Simulation summary

At the DFT (r2SCAN) level, scandium nickel arsenide (ScNi4As2) (P42/mnm, tetragonal) shows a minimum Ni–As interatomic distance of 2.34 Å and a minimum Sc–As interatomic distance of 2.82 Å.